First-principles data

Co replacing Al (site 3 of 3) in Sc2GaAl3N6 (space group No. 99) (1/12 substitution) was studied in PBEsol, where its energy of substitution equals 3.25 eV.
CuMn2Ge2 (space group P2/c) was studied in LDA, where its D(E) averaged from about 0.4 eV below to about 0.4 eV above EF equals 0.566 states/eV per atom, its spin polarization near EF equals -3.53 % and its largest local spin magnetic moment μ_spin equals 2.194 μB.